CsKNaSb (#164); r2SCAN+rVV10; heat capacity per unit mass at constant volume and 298 K: 0.309 J g⁻¹ K⁻¹